r2SCAN gives an O atom (neighbours Ga at 1.93 Å (which has 5 O), In at 2.15 Å (4 O), In at 2.19 Å (6 O), In at 2.21 Å (5 O); 3.16 Å from the defect) at an O vacancy (charge +1; the missing O was bonded to 1 In, 1 Ga and 1 Zn; nearest metals In at 2.3 Å, Zn at 2.6 Å, Zn at 2.8 Å, Ga at 2.9 Å and In at 3.1 Å) in low-density amorphous InGaZnO4 (5.24 g/cm³) (remark: not checked against measurements; a learned potential made the glass; it may ionize in a larger cell; this form is never the stable one in HSE06) a Fermi contact coupling A_iso of ¹⁷O of -88.0 MHz, a principal ¹⁷O hyperfine coupling constant of smallest magnitude of -80.0 MHz, an oxygen-17 principal hyperfine parameter A of intermediate magnitude of -80.0 MHz and a principal ¹⁷O hyperfine coupling constant of largest magnitude of -104 MHz.